Computed values

PET-OMat-S (machine-learned potential) predicts that W2NbTaSe3S5 (Pm) (remark: doubtful: it includes the strain energy of another functional's geometry) has an energy relative to the composition-weighted average of TaNbW2Se8 and TaNbW2S8 in their Pmm2 forms of -4.745 meV atom⁻¹.